{"compound": "TlKRb2Cl4", "space_group": "P2/m", "method": "DFT (PBEsol)", "static dielectric constant κ": 8.0}
{"compound": "AlIrRuTa", "space_group": "Pmmm", "method": "PET-OMat-S (machine-learned potential)", "remark": "without LO-TO splitting", "highest optical phonon frequency at Γ [cm-1]": 301}
{"compound": "MnPb2TeO6", "space_group": "Fm-3m", "system": "in the unit cell of Ba2MnTeO6", "method": "HSE12", "computed band gap [eV]": 3.30}
{"compound": "zircon-type lutetium orthovanadate", "system": "uniaxial strain ∥ [110]: +1%", "method": "WC", "computed lowest direct bandgap [eV]": 2.882, "measured": "unstrained LuVO4 (I41/amd): band gap = 3.8 eV (single crystal)"}
{"compound": "LaK2RbBr6", "space_group": "R3", "system": "-0.5% (0001) biaxial strain", "method": "DFT (r2SCAN)", "strain perpendicular to the (0001) plane [%]": 0.733}
{"compound": "Ni3FeB2", "space_group": "Fmm2", "method": "DFT (PBEsol)", "remark": "not the ground state; without LO-TO splitting", "highest optical phonon frequency at Γ [cm-1]": 517}
{"compound": "CsAsTe2", "space_group": "R3m", "method": "AK13", "orientationally averaged electronic relative permittivity ε_r,∞": 11.87, "directionally averaged long-wavelength refractive index": 3.445}
{"compound": "Sn3CaSrO8", "space_group": "Cm", "method": "MACE-MPA-0 (machine-learned potential)", "polycrystalline shear modulus in the Voigt-Reuss-Hill approximation [GPa]": 43.12, "Hill Young's modulus E_H [GPa]": 113.4, "highest zone-center phonon frequency of the computed cell [cm-1]": 577.5, "mixing energy relative to Ca2Sn3O8 and Sr2Sn3O8 in the C2/m structure [meV/atom]": 4.167, "Poisson's ratio (Hill)": 0.315, "longitudinal wave velocity of the polycrystalline aggregate [km/s]": 5.522}